With rev-vdW-DF2//r2SCAN+rVV10, we obtain for the etch step *NbCl + *Cl → NbCl2(g) (the Nb is an adatom, and takes Cl from the terrace) on Nb(110) whose terrace holds 3.3 Cl atoms per nm² (1.23 nm² cell) (remark: not checked against measurements; its electronic state is in doubt; the open-shell product is less sure) a ΔEr for forming the separated products of 5.29 eV.

With rev-vdW-DF2, we obtain for TiF₂ (space group Fm-3m, cubic) (remark: not checked against measurements; open d shells are described poorly without a U) a Gibbs free energy of formation at 200 °C from solid Ti and F₂ gas at 1 bar (harmonic approximation) of -2.558 eV atom⁻¹, a Gibbs free energy of formation at 300 °C from solid Ti and F₂ gas at 1 bar (harmonic approximation) of -2.502 eV atom⁻¹ and a Gibbs free energy of formation at 400 °C from solid Ti and F₂ gas at 1 bar (harmonic approximation) of -2.446 eV atom⁻¹.

Calculations on the reaction O2* → 2 O* on Ru(0001) precovered with 5.9 C2H5 per nm² (1.02 nm² cell) with optB88-vdW//rev-vdW-DF2 (remark: the same calculation in rev-vdW-DF2 missed its lab check on clean surfaces' barriers; no saddle was found on the path) yield a maximum energy along the proposed path relative to the separately adsorbed products of 3.82 eV.

With optB88-vdW//r2SCAN+rVV10, we obtain for the reaction SiMe2(NMe2)2 → SiMe2(NMe2)* + NMe2* (SiMe2(NMe2)2 = bis(dimethylamino)dimethylsilane) on hydroxylated monoclinic ZrO2(-111), with 4.5 bridging OH per nm² (1.33 nm² cell) (remark: r2SCAN+rVV10 missed its lab check on barriers; a lower path may exist; includes a rearrangement of the surface) an ETS − EIS, with the adsorbed state as initial state (IS) of 1.71 eV.

With HSE, we obtain for a nearest-neighbor N_O–V_O pair in beta-Ga₂O₃ (space group C2/m, monoclinic) (charge 0, spin 1/2, on the O site with 3 Ga at a mean 1.91 Å and the O site with 4 Ga at a mean 2.01 Å, about Cs symmetry, nucleus: O with 3 Ga at 1.84 to 1.95 Å, 3.25 Å from the atom with the most spin, mean of 2 alike) (remark: this charge is never the stable one) a smallest-magnitude principal value of the ¹⁷O hyperfine tensor of -11.3 MHz, a ¹⁷O HFC principal value Aii (second largest in magnitude) of -11.4 MHz, a principal component of A(¹⁷O) with the largest absolute value of -17.0 MHz and a core contribution to the ¹⁷O Fermi contact term of 1.17 MHz.

With transition-state theory on optB88-vdW//r2SCAN+rVV10, we obtain for dicarbonyl(cyclopentadienyl)cobalt adsorbed on amorphous Al₂O₃ surface with an OH density of 7.2 nm⁻² (1.11 nm² cell, gas at 10 Pa) (remark: not checked against measurements; includes a surface proton's move; one patch of a glass that a learned potential made; the slab has a lower form) a log10(θ) at adsorption-desorption equilibrium for the intact molecule, 250 °C, reactions ignored of -5.7.

With HSE06 on r2SCAN+rVV10 geometries, we obtain for wurtzite GaN with 33.3% Sc on the cation sublattice (stress-free, one quasi-random Ga32Sc16N48 cell, uniform polarization reversal through the layered hexagonal structure) a computed Eg (at the transition state) of 2.9 eV.

Calculations on Ni₅La₂B₄ (space group C2/m, monoclinic) (r2SCAN structure, axes b < c < a) with HSE06 + Boltzmann transport with a constant mean free path (remark: the same calculation in r2SCAN missed its lab check; so anisotropic that a polycrystal's value can lie far from the mean) yield an ordinary RH at 295 K (low-field limit, directional average, negative if electron-like) of -1.86 ×10⁻¹⁰ m³/C.

With DD-r2SCAN, we obtain for the point defect Sb_La in hexagonal La₂O₃ (in its lowest form at each charge) (remark: not checked against measurements) a defect relaxation volume for q = 0 of -1.3 Å^3, a biaxial strain coefficient of the formation energy, (001) plane, tensile strain positive, charge state q = 0 of 45 meV/% and a ∂E_form/∂ε for [100] uniaxial loading with free lateral relaxation, tensile strain positive, charge 0 of 9 meV/%.

Calculations on the polar Pca2₁ phase of ZrO₂ with 6.25 cat.% Ce (clamped to the polar phase's (111) plane at -2% biaxial strain, in its own lowest orientation, one quasi-random Zr30Ce2O64 cell) with GGA-PBEsol (remark: not checked against measurements) yield an energy relative to the polar orthorhombic Pca2_1 film of -0.3 meV per formula unit.

With ωB97M-V/SMD//B3LYP-D4 with no outer waters, we obtain for aqueous [WO2(C2H3O2)(OH)3]²⁻ (distorted octahedral, singlet, ligand bound by 1 carboxyl O; ligand, in any protonation state: acetate) a WBI of the W–O bond to the ligand's carboxyl group of 0.23, a min. Wiberg BO for W–O(oxo) of 1.49, a maximum tungsten–oxo bond order (Wiberg) of 1.58, a smallest WBI between W and coordinated OH⁻ of 0.53 and a highest WBI among the W–OH bonds of 0.74.

With r2SCAN ΔSCF on r2SCAN+rVV10 geometries, we obtain for an O atom (in C9H24HfN3O3; bonded to O and C, and to Hf of the surface) of the adsorbed product of the step O-Hf(NEtMe)3* + O3 → O-Hf(NEtMe)2(NMeCHMe-OOOH)* (earlier: Hf(NEtMe)4 binds at O-H and loses NEtMe as HNEtMe) on hydroxylated monoclinic HfO2(-111), with 2.3 terminal OH and 2.3 bridging OH per nm² (coverage 0.76 per nm²) (remark: its lab check passed, but had no case like this; the product may have lower forms) an initial-state part of BE(O 1s) − BE(substrate O 1s) of 2.92 eV.

Calculations on a C atom (in C6H16NSi; bonded to 3 H and C; one of 4 alike) of reacted SiH3(NiPr2) (split into C6H16NSi (on O) and H (on Si)) on OH-terminated amorphous SiO₂ (4.1 OH nm⁻²) (coverage 0.69 per nm²) with PBEsol ΔSCF on r2SCAN+rVV10 geometries (remark: its lab check passed, but had no case like this; one small patch, and a learned potential made the glass; the surface is metastable, as it has a lower form; other products may be lower) yield a C 1s binding energy (referenced to the vacuum level of the adsorbate-free surface, calibrated to one measured line) of 290.11 eV.

With scalar-relativistic ωB97M-V, we obtain for an isolated pair of neutral Ar and As atoms (lowest electronic state found, head-on collision, by centre-of-mass energy) (remark: not checked against measurements) a closest-approach distance at 1 eV of 2.523 Å, a closest-approach distance at 3 eV of 2.000 Å, a closest-approach distance at 10 eV of 1.609 Å, a closest-approach distance at 30 eV of 1.323 Å, a closest-approach distance at 100 eV of 1.023 Å and a closest-approach distance at 300 eV of 0.751 Å.

Calculations on a 2-atom Mo cluster on the bare ZrN(100) surface (lowest form found, unreacted with the surface) with RPBE (remark: the same calculation in r2SCAN+rVV10 missed its lab check) yield a −E_form per atom of the adsorbed cluster, relative to isolated adatoms (positive = stable) of 0.86 eV, an E_(N−1) + E1 − EN (adsorbed clusters and isolated adatom) of 1.71 eV, a formation energy per metal atom (reference: bulk metal) of 2.38 eV and a per-atom atomization energy of the supported cluster, to free atoms and the bare surface of 3.27 eV.

With one-shot HSE06 on r2SCAN+rVV10 orbitals and geometries, we obtain for a free-standing (111) film of 5 cation layers cut from monoclinic (P21/c) Hf0.5Zr0.5O2 (Hf and Zr in alternate planes, at +1.5% biaxial strain, bare) (remark: not checked against measurements) a surface energy (mean of both faces, relative to the equally strained crystal) of 1.4 J m-2, an energy with respect to strain-free monoclinic bulk (P21/c) of 439.3 meV per cation and a total energy of the uncleaved crystal at matching strain relative to that of undeformed monoclinic bulk (space group P21/c) of 12.1 meV per cation.

Calculations on Mn substituting on the Al site at the (211) twin interface in the θ phase CuAl₂ (one solute atom per 0.74 nm²) with RPBE (remark: not checked against measurements) yield an energy of the solute at its most stable segregation site minus that on a substitutional site in bulk CuAl₂ of -0.43 eV.

With LAK on r2SCAN geometries, we obtain for an O atom (bonded to 2 In, 1 Ga and 1 Zn at 1.85 to 2.28 Å) in amorphous In-Ga-Zn oxide (In:Ga:Zn = 2:2:1) (defect-free, quenched sample 3) (remark: such values missed their lab check; a learned potential made the glass) a C_Q (e²qQ/h) of ¹⁷O of 2.70 MHz.

With r2SCAN-D4//ωB97X-D3(BJ), we obtain for the gas-phase dissociation GeMe3(NMe2) → GeMe3 + NMe2 (remark: not checked against measurements) a 0 K bond dissociation energy of 2.94 eV.

Calculations on an isolated neutral He–Ir atom pair (lowest electronic state found, relative to the separate atoms) with scalar-relativistic r2SCAN (remark: not checked against measurements) yield an E_int at R = 0.35 Å of 694.8 eV, an E_int at R = 0.4 Å of 489.6 eV, an E_int at R = 0.45 Å of 351.1 eV and an E_int at R = 0.5 Å of 255.6 eV.

Calculations on the gas-phase reaction [BCl2(OiPr)]2 → 2 BCl2(OiPr) with CCSD(T)//PBE0-D3(BJ) (remark: not checked against measurements) yield a Δ_dissH(298 K) of 44.1 kJ/mol.

Calculations on an isolated Ti adatom on Mo(110) (unreacted with the surface) with r2SCAN+rVV10 (remark: this method missed its lab check) yield an atomic binding energy to the surface, referenced to the atom in vacuum (positive if bound) of 4.84 eV.

Calculations on Hf₀.₅Zr₀.₅O₂:Sm (18.8 cat%) in the monoclinic P21/c phase with compensating V_O on 4.69% of sites (stress-free, one quasi-random Hf13Zr13Sm6O61 cell) with r2SCAN+rVV10 (remark: not checked against measurements) yield a short lattice constant of the pseudocubic cell of 5.212 Å, an intermediate pseudocubic lattice parameter of 5.233 Å and a longest pseudocubic lattice constant of 5.348 Å.

With scalar-relativistic MP2, we obtain for an isolated neutral O–Kr atom pair (lowest electronic state found, head-on collision, by centre-of-mass energy) (remark: not checked against measurements) a closest-approach distance at 1000 eV of 0.4199 Å and a closest-approach distance at 3000 eV of 0.2717 Å.

Calculations on the cyclo[C(CHCH)CHCHCHCH] surface species on cobalt (0001) with rev-vdW-DF2 yield a net adsorbate charge (Bader partitioning of the electron density) of -0.92 e, an adsorption-induced work function shift Δφ for a surface area of 0.85 nm² per adsorbate of -1.07 eV and a highest harmonic vibrational frequency of the adsorbate of 3085 cm^-1.

Calculations on randomly placed Si vacancies in ZrSi (space group Cmcm) (6.2 per 100 lattice sites, or 12% of the Si sites) with r2SCAN on PBEsol geometries yield an electronic density of states at the Fermi energy, N(EF) of 0.50 states/(eV atom).

Calculations on the aqueous conversion of [Ti(NH3)(H2O)5]³⁺ (octahedral, doublet) to [Ti(NH3)(H2O)6]³⁺ (pentagonal bipyramidal, doublet) (balanced by liquid water) with PBE0-D3(BJ)/SMD//B3LYP-D4 with no outer waters (remark: not checked against measurements) yield a standard Gibbs energy change at 25 °C of 29.2 kJ/mol.

Calculations on gaseous GeCl3(OMe) (name: trichloro(methoxy)germane) with ωB97X-D3(BJ) yield a ∠(Cl–Ge–O)_max of 111 deg.

With r2SCAN+rVV10, we obtain for tetragonal (P42/nmc) Hf₀.₅Zr₀.₅O₂:Pb with Pb at a cation-site fraction of 3.12% and compensating V_O at an O-site fraction of 1.56% (stress-free, one quasi-random Zr16Hf15PbO63 cell) (remark: this method missed its lab check; the cell is held, and may deform if free; linear only in small fields; functionals disagree widely) a mean strain-clamped static permittivity, electronic plus ionic of 70.0, a minimum principal value of the static relative permittivity tensor at fixed strain of 19.7, a middle principal static relative permittivity at fixed strain of 82.6 and a largest principal static dielectric constant at fixed strain of 107.8.

Calculations on H trapped at a vacancy in V (space group Im-3m) (H next to 5 V) with r2SCAN+rVV10 on rescaled r2SCAN geometries (remark: run without spin, though r2SCAN would give the crystal moments) yield an interstitial H–vacancy binding energy without zero-point correction (positive = attractive) of 0.34 eV and a zero-point-corrected vacancy binding energy E_bind of interstitial H (ZPE from r2SCAN, positive when binding is favorable) of 0.41 eV.

Calculations on the reaction cyclo[C(CH3)CH2CH2CHCH]* → MeCpH* + H* on Sc/Si-terminated ScSi(010) (axes c < a < b) (MeCpH: 1-methylcyclopentadiene) with harmonic transition-state theory on r2SCAN+rVV10//rev-vdW-DF2 (remark: the same calculation in rev-vdW-DF2 missed its lab check on barriers; the barrier may be too low, as DFT didn't follow the whole path) yield a log10 of the backward rate constant in site⁻¹ s⁻¹ at 300 °C and unit coverages of 6.0.

Calculations on TaH⁻ formation by gas-phase elimination of atomic Cl from TaHCl⁻ with ωB97M-V//ωB97X-D3(BJ) (remark: not checked against measurements; a ground state's spin is unsure) yield a dissociation energy at 0 K of 5.50 eV.